tetragonal Sc$_5$MnCu$_4$ (P4/mmm) by MACE-MPA-0 (machine-learned potential) => formation energy -0.2 eV per atom
monoclinic CaZrAs$_2$O$_8$ (C2/m) by DFT (LDA) (remark: doubtful: it includes the strain energy of another functional's geometry) => formation energy -2.3 eV per atom